Simulation summary

short-circuited TiN(111)/Al0.67Sc0.33N(0001)/TiN(111) capacitor with a wurtzite film and Ti-terminated electrodes, 8 cation planes thick, ordered alloy with zigzag chains of the rarer cation, rock-salt TiN strained to fit the film, single domain, with Si in place of all the outermost cations at its top interface, polarized away from the top interface; TASK on r2SCAN+rVV10 geometries (remark: not checked against measurements; the electrode is strained by up to 5.6%; an interface reacted; carriers spilled into the film in r2SCAN+rVV10, so barriers and fields reflect a pinned band edge, not the interface); shift of the top interface's electron barrier from the stoichiometric interface's -1.31 eV
MFM capacitor at V = 0 (film: Pca21 Hf0.5Zr0.5O2 (111), both electrodes: Ru (0001)), 6 cation planes thick, ordered alloy, hcp Ru strained to fit the film, abrupt single-domain model, polarization counted from cubic fluorite, with Zn in place of all the outermost cations and 1 O removed for each outermost cation at its top interface, polarized away from the top interface; LDA on r2SCAN+rVV10 geometries (remark: not checked against measurements); shift of the top interface's electron barrier from the stoichiometric interface's 1.04 eV
MFM capacitor at V = 0 (film: Pca21 ZrO2 (111), both electrodes: Ru (0001)), 6 cation planes thick, hcp Ru strained to fit the film, abrupt single-domain model, polarization counted from cubic fluorite, with 1/2 F added for each outermost cation at its top interface, polarized toward the top interface; RPBE on r2SCAN+rVV10 geometries (remark: not checked against measurements; rough, as the potential in the film isn't linear; the film became distorted at an interface); shift of the top interface's electron barrier from the stoichiometric interface's 0.09 eV